DFT results

At the r2SCAN on r2SCAN+rVV10 geometries level, hexagonal 2H-WS2 (P63/mmc) with W sites 2% occupied by V (3.7×10²⁰ dopants/cm³) (layered bulk crystal, periodic neutral dopants, pristine r2SCAN+rVV10 cell, no SOC) (remark: not checked against measurements) shows an energy of the conduction valley at 0.25 of the way from K to H relative to the band edge (undoped host) of 0.169 eV and a change on doping in the energy of the conduction valley at 0.25 of the way from K to H relative to the band edge of -0.019 eV.

According to r²SCAN, Ce on Ge's site in zinc-blende GeSi has a net atomic charge of Ce from Bader analysis, defect charge state +1 of 1.42 e, a net atomic charge of Ce from Bader analysis, defect charge state 0 of 1.40 e and a net atomic charge of Ce from Bader analysis, defect charge state -1 of 1.41 e.

According to r²SCAN, Si (Fd-3m) (in shear on (110) along [1-10], other stresses relaxed) has a strain normal to the shear plane at 42% shear strain of -10.1 %.

At the B2GP-PLYP-D3(BJ)//ωB97X-D3(BJ) level, gaseous CoF2(NH2) (name: amidodifluorocobalt) (remark: not checked against measurements; a structure keeps a stray imaginary mode; not a one-electron transition, so may not be a spectrum's first strong band) shows an anion vertical detachment energy of 3.62 eV.

At the rev-vdW-DF2 level, an ordered monolayer of the carboxylic acid C9H18O2 (R-COOH → RCOO* + H*, R = octyl, H* on a surface anion) on bare Cu2O(111) (3.23 molecules per nm², 1 per cell) (remark: not checked against measurements; a non-stoichiometric surface may be more stable; protons moved, so the layer isn't quite the equation's product; includes a rearrangement of the surface) shows a reaction energy per molecule relative to the uncoated surface and gas-phase molecules (negative = favorable) of -2.09 eV and an energy change per unit area on reaction of the gas with the uncoated surface (negative if energy is released) of -6.8 eV/nm².

According to HSE06 (partly with r2SCAN force constants) + T-matrix and Boltzmann transport, C on Ga's site in β-Ga2O3 (C2/m) (tetrahedral Ga site, charge +1, C relaxed off the site, no free-carrier scattering, averaged over directions) (remark: the same calculation in r2SCAN missed its lab check on dopants that give free carriers; the defect's scattering is probably a little low) has a critical defect concentration for a 10% drop in κL at 300 K of 4.2e+19 cm^-3 and a critical defect concentration for a 50% drop in κL at 300 K of 6.9e+20 cm^-3.

According to B2GP-PLYP-D3(BJ)//ωB97X-D3(BJ), the gas-phase ion-pair formation e⁻ + TiCp(OMe) → Ti(OMe)⁺ + Cp⁻ + e⁻ (remark: not checked against measurements) has a thermochemical onset at 0 K of 8.88 eV.

According to RPBE, B at the Σ11 (113)[1-10] STGB in fcc Ir (segregant areal density 1.17 nm^-2) (remark: the same calculation in r2SCAN missed its lab check) has an energy change on moving the solute from its most stable bulk Ir site to the most stable segregation site (negative if bound) of -1.04 eV.

At the PBEsol + defect scattering theory level, Al3Hf (I4/mmm, No. 139) (tetragonal D0_22-ordered, space group I4/mmm (No. 139)) (remark: not checked against measurements; this defect holds the excess only below a site fraction of about 8e-07 at 400 °C; a host atom left its site as it relaxed; another form has nearly the same energy) shows a residual resistivity per at.% excess Al (dilute limit, Al interstitials as the compensating defect) of 22.5 μΩ-cm.

At the rev-vdW-DF2 on r2SCAN+rVV10 geometries level, one O2 molecule on free-standing pristine graphene (remark: r2SCAN+rVV10 missed its lab check on the few such cases measured; bonds of the sheet break open; one such state, which may not be the lowest) shows an energy relative to the free gas (dissociated and chemisorbed) of 0.23 eV.

At the HSE06 on r2SCAN geometries level, a Zn atom (bonded to 4 O; to 5 O without the defect; 2.48 Å from the defect) at an O vacancy (charge 0; the missing O was bonded to 3 In and 1 Zn; nearest metals In at 1.5 Å, In at 2.0 Å, In at 2.4 Å, Zn at 2.5 Å and Zn at 3.1 Å) in amorphous InGaZnO4 (remark: such values missed their lab check; a learned potential made the glass) shows a C_Q(⁶⁷Zn) of 23.3 MHz.

At the harmonic transition-state theory on optB88-vdW//rev-vdW-DF2 level, the bond scission of adsorbed CHC that gives C2* and H* on molybdenum (110) (remark: the same calculation in rev-vdW-DF2 missed its lab check on barriers) shows a log10 kf(200 °C) in s⁻¹ of 3.3, a log10 kf(300 °C) in s⁻¹ of 5.1, a log10 kf(400 °C) in s⁻¹ of 6.3 and a log10(k_rev/s⁻¹) at 300 °C, per site at unit coverages of 3.0.

At the ωB97M-V//ωB97X-D3(BJ) level, loss of neutral SiH3 from Sn(SiH3)2⁻ to form Sn(SiH3)⁻ in the gas phase (remark: not checked against measurements) shows an E_diss at 0 K of 2.63 eV.

According to r2SCAN+rVV10, a 3-layer stack of H-MoTe2 in AbA BcB AbA stacking (stacking sequence read from the bottom up, capital letters denote anions) (remark: not checked against measurements) has an areal binding energy per interlayer interface of 21.39 meV/Å^2, a potential step (top vacuum minus bottom vacuum) of 0.0 mV and an out-of-plane polarization P_2D (positive upward) of 0.000 pC/m.

At the ωB97M-V with measured sublimation enthalpies and rev-vdW-DF2's formation energy of the solid level, the reaction 3 Al(CH3CH(CH2)CH3)3(g) + Sc(N(CH3)2)3(g) → Al3Sc(s) + 9/2 CH3CH(CH3)CH3(g) + 9/2 CH3C(CH2)CH3(g) + 3 CH3NCH2(g) + 3/2 H2(g) (remark: this method missed its lab check) shows a change in enthalpy on reaction, ΔH, at 298 K of 2.61 eV.

At the PBE0-D3(BJ) level, the gas-phase reaction GeI3 → GeI2 + I shows a d(Ge-I) to the leaving ligand in the reactant of 2.536 Å, a summed Wiberg-Mayer bond order to the departing ligand of 1.02, a relaxed force constant of the bond that breaks of 142 N/m, a net Bader charge on the leaving group in the reactant of -0.28 e and a vertical bond dissociation energy, electronic energy only of 147 kJ mol⁻¹.